Calculations on SiH2Cl2 on unpassivated, bare Ni(111) (coverage 1.20 per nm², reacted: split into SiHCl (on Ni), H (on Ni) and Cl (on Ni), 1 Si-H and 1 Si-Cl bonds opened) with r2SCAN+rVV10 yield a shortest Cl-Ni bond length between adsorbate and surface of 2.26 Å, a shortest Si-Ni bond length between adsorbate and surface of 2.15 Å and a shortest H-Ni bond length between adsorbate and surface of 1.54 Å. With rev-vdW-DF2, we obtain for GaCl3 on the bare (010) surface of orthorhombic NiSi (Pnma, b the shortest lattice parameter) (coverage 0.89 per nm², intact) (remark: may include a relaxation of the slab itself; partly dissociated, with a bond stretched by over 18%; the thin slab distorts; the surface is metastable, as it has a lower form; at best metastable, as a reacted form is lower in r2SCAN+rVV10) a shortest Cl-Ni bond length between adsorbate and surface of 2.34 Å.